{"formula": "HfMo2O8 (hafnium molybdate)", "sg": "P-31c", "case": "oxygen vacancy (V_O)", "xc": "the study of a defect in DD-RSH-CAM (with r2SCAN+rVV10's lattice and size correction)", "anion vacancy's donor level below the conduction-band bottom, by DD-RSH-CAM [eV]": 0.74}